Computed values

Q: What does r2SCAN+rVV10 give for 2H-LiNbSe2 (P63/mmc)?
A: The max. principal κL (300 K, BTE, r2SCAN) is 13.51 W m⁻¹ K⁻¹.

Q: What does r2SCAN+rVV10 give for Ba3LaO4 (R-3m)?
A: The density is 6.48 g/cm3, the formation energy with respect to competing phases is 25 meV atom⁻¹, the cohesive energy is 5.71 eV per atom and the electronic density of states at the Fermi level N(EF) is 0.23 per eV per atom.

Task: estimate the HSE06 result for CaPbTi2O6 (Amm2).
Answer: highest Γ-point phonon frequency without LO–TO splitting (HSE06) 847 1/cm, maximum IR mode intensity calculated with HSE06 3424 km/mol per formula unit, total IR intensity per unit volume (HSE06) 99.77 km/mol per Å³, fraction of the total IR intensity in the strongest line (HSE06) 27 % and frequency ω of the mode with the highest IR intensity at the HSE06 level 290 1/cm

Q: What does r2SCAN give for Ta6SiC3 (P21/m)?
A: The bandwidth of hyperbolic dispersion is 0.00 eV, the C* is 2, the L* is 77, the a* is 1, the CIELAB b* is 1 and the minimum principal-axis plasma energy ħω_p,min is 2.25 eV.